First-principles data

## ordered MnSe<sub>0.25</sub>S<sub>0.75</sub> (P-6m2)
DFT (r2SCAN) results
net spin moment: 0.00 μ_B/atom

## LiNb(AsO<sub>4</sub>)<sub>2</sub> (C2/m)
r2SCAN+rVV10 results
density: 4.21 g cm⁻³
cohesive energy (E<sub>coh</sub>): 5.02 eV/atom